Calculated properties

Formula & Space group & Functional & Result \\
\hline
CaMg5In2 & Immm & r2SCAN & reflectance (450 nm) 73 %; reflectance (550 nm) 75 %; reflectance (633 nm) 71 %; reflectance (650 nm) 70 % \\
SrAu2Al2 & I4/mmm & r2SCAN & absorption of a small sphere in water (400 to 700 nm) 21 μm²/μm³; absorption of a small sphere in water (700 to 1350 nm) 5.2 μm²/μm³ \\
La2B3C2 & P2/m & r2SCAN & permittivity at 633 nm (ε1) 0.48; permittivity at 633 nm (ε2) 13 \\
Ba2FeTeO6 & C2/m & r²SCAN+U & energy above hull 37 meV/atom; density 6.42 g/cm³; formation energy with spin-orbit coupling -2.253 eV/atom \\
RuH2Cl6 & C2/c & r²SCAN+rVV10 & other spins edge below the valence band top 0.39 eV; other spins edge above the conduction band bottom 1.39 eV \\
Rb2VO(P2O7) & Pnma & r²SCAN+U & electron effective mass 15.00 electron masses \\
Cs4CeY3S8 & R-3m & r²SCAN+rVV10 & electrons per atom (filled shells, S 3p) 4.9; band centre from the valence band top (filled shells, S 3p) -3.26 eV \\
U5Ge4 & P63/mcm & r2SCAN & volume 23.1 Å³ per atom \\
SrRhAl2 & Cmcm & r2SCAN & states at the Fermi level per eV per atom of its element (Sr 4d) 0.40; states at the Fermi level per eV per atom of its element (Rh 4d) 0.41; states at the Fermi level per eV per atom of its element (Al 3p) 0.45 \\
LaPd2SnBi & P4/nmm & r2SCAN & computed band gap with spin-orbit coupling 0.00 eV \\
CsAu2PSe4 & I222 & r²SCAN+rVV10 & field gradient Vzz (Cs) 4.08 ×10²¹ V/m²; field gradient's asymmetry (Cs) 0.49; quadrupole coupling size (Cs) 0.339 MHz; highest NQR line (Cs) 0.071 MHz; field gradient Vzz (P) -0.73 ×10²¹ V/m²; field gradient's asymmetry (P) 0.19 \\
FrZnBP2O8 & P-1 & r2SCAN & energy above hull 0.0 meV/atom; density 4.23 g/cm³; formation energy with spin-orbit coupling -2.410 eV/atom \\
Sc2CoSn2 & Ibam & r2SCAN & formation energy -0.47 eV per atom \\
Ca13Nb3Si8O36 & P1 & r2SCAN & bulk over shear modulus 1.89; longitudinal sound speed 7.14 km/s; transverse sound speed 3.98 km/s; mean sound speed 4.43 km/s; Debye temperature 561 K; minimum lattice thermal conductivity 1.5 W/(m K) \\
Fe2Pt9Au & P4/mmm & r2SCAN & bulk modulus 241 GPa \\
SrP6N12H4 & Fmm2 & r2SCAN & electron density of states mass 0.87 m_e; effective density of conduction states at 300 K 2e+19 per cm³; distance to the next conduction band 0.19 eV; hole mass 4.6 m_e; hole density of states mass 6.7 m_e; effective density of valence states at 300 K 4.3e+20 per cm³ \\